Simulation summary

a free-standing (011) film of 12 cation layers cut from polar orthorhombic (Pca21) ZrO2, polar axis c, with 3 H2O taken up on each face and 1 × (H⁺ taken off on the positive face and H⁺ added on the negative face) per 38 Å² cell by r2SCAN on r2SCAN+rVV10 geometries (remark: not checked against measurements) => surface energy (mean of both faces, relative to the crystal and free H2O at 0 K) -0.13 J/m2, energy relative to the bulk monoclinic (P21/c) phase and free H2O at 0 K 24.7 meV per cation, energy of the crystal that it was cut from relative to the bulk monoclinic (P21/c) phase 50.0 meV per cation
freestanding (001)-oriented monoclinic Hf$_{0.5}$Zr$_{0.5}$O$_{2}$ (P21/c) thin film with a thickness of 4 cation layers, ordering: alternating Hf/Zr planes, surface substitution: O → 2 F, substitutions per face per cell: 2, cell area: 27 Å² by PBEsol on r2SCAN+rVV10 geometries (remark: not checked against measurements) => surface energy (mean of both faces, relative to the crystal and free HF and H2O at 0 K) -0.91 J/m2, energy relative to the bulk monoclinic (P21/c) phase and free HF and H2O at 0 K -378.2 meV per cation, energy of the crystal that it was cut from relative to the bulk monoclinic (P21/c) phase 0.1 meV per cation, energy change from the bare film (per O replaced by 2 F, taking up HF and giving off H2O, negative if favorable) -2.082 eV, magnitude of the difference between its faces' vacuum levels 0.05 eV
a free-standing (111) film of 4 cation layers cut from monoclinic (P21/c) HfO2, bare by HSE06 on r2SCAN+rVV10 geometries (remark: not checked against measurements) => surface energy (mean of both faces) 1.35 J/m2, energy relative to the bulk monoclinic (P21/c) phase 512.2 meV per cation, magnitude of the difference between its faces' vacuum levels 0.00 eV
CoSi$_{2}$, (1 1 3) surface plane, CaF₂ structure, non-reconstructed, cut off-axis from (111), complete Si–Co–Si sandwich atop each terrace, step-edge termination of minimum PBEsol energy midway between the Si-rich and Co-rich limits, fewest neighbors on Si (5), 1 more Si per edge repeat than bulk and terraces account for by r2SCAN+rVV10 on rescaled PBEsol geometries (remark: not checked against measurements) => surface energy (chemical potentials midway between the pure elements' limits) 2.33 J/m2